Simulation summary

LAK on r²SCAN geometries gives the nearest metal to an H on metal at an O vacancy holding two H (charge +2) in amorphous InGaZnO4 generated with a cooling rate of 270 K/ps (remark: such values missed their lab check; a learned potential made the glass; some sites include a lasting rearrangement of the glass) a site-averaged magnitude of the ⁷¹Ga NMR quadrupolar coupling C_Q (5 such Ga sites) of 17.9 MHz, a lower end of the range of unsigned ⁷¹Ga quadrupole couplings C_Q at 5 such gallium sites of 10.0 MHz, an upper end of the range of unsigned ⁷¹Ga quadrupole couplings C_Q at 5 such gallium sites of 27.5 MHz and a standard deviation (1σ) of the magnitude of the ⁷¹Ga quadrupolar coupling constant C_Q over 5 sites where that atom is Ga of 6.5 MHz.
LAK on r²SCAN geometries gives a metal with a share of the trapped electrons at interstitial H (charge -1; with two electrons trapped on metals) in non-crystalline Ga-Zn oxide of metal composition Ga:Zn = 5:1 (remark: such values missed their lab check; a learned potential made the glass; some sites may ionize in a larger cell; some sites include a lasting rearrangement of the glass; most sites are probably less stable than at charge +1) a site-averaged magnitude of the ⁷¹Ga NMR quadrupolar coupling C_Q (12 such Ga sites) of 30.0 MHz, a lower end of the range of unsigned ⁷¹Ga quadrupole couplings C_Q at 12 such gallium sites of 19.6 MHz, an upper end of the range of unsigned ⁷¹Ga quadrupole couplings C_Q at 12 such gallium sites of 38.5 MHz and a standard deviation (1σ) of the magnitude of the ⁷¹Ga quadrupolar coupling constant C_Q over 12 sites where that atom is Ga of 5.4 MHz.